Calculated properties

SOGGA predicts that the indium tin antimonide InSnSb in No. 216 (remark: doubtful) has a density of states within about 0.4 eV of the Fermi level of 0.505 states/eV per atom.
DD-r²SCANH predicts that AlLuO3 in P-6m2 has a theoretical smallest direct gap of 6.099 eV.